Crystal  Space group  System  Method  E_f [eV]
InGa3N4  P3m1, #156  neutral hydrogen interstitial (H(i)), 32-atom simulation cell, with respect to the elemental phases  SevenNet-0 (machine-learned potential)  0.78